{"formula": "alpha-quartz silicon dioxide", "sg": "P3₂21", "case": "C on the O site neighboring an interstitial Na atom (C(O)–Naᵢ), C1-symmetric defect with net charge -1", "xc": "HSE06 at r2SCAN's lattice", "mean C–Si distance (defect C to 3 Si neighbours) [Å]": 1.748}
{"formula": "diamond cubic silicon", "case": "substitutional C atom neighboring a substitutional Pt atom (C(Si)–Pt(Si)), defect charge 0, point group C3v", "xc": "RPBE at r2SCAN's lattice", "mean C–Si distance over 3 neighbors of the defect C atom in a 64-site cell with one k-point [Å]": 1.972}
{"formula": "Si2N2O", "sg": "Cmc21", "case": "C on N's site, charge -1, C1 symmetry", "xc": "r²SCAN", "mean C–Si distance (defect C to 3 Si neighbours) [Å]": 1.738, "net integrated spin magnetization [Bohr magnetons]": 0}
{"formula": "β-silicon nitride", "case": "C on the N site (C(N)), defect charge -1, Cs point symmetry", "xc": "HSE06 at r2SCAN's lattice", "mean C–Si distance (defect C to 3 Si neighbours) [Å]": 1.739}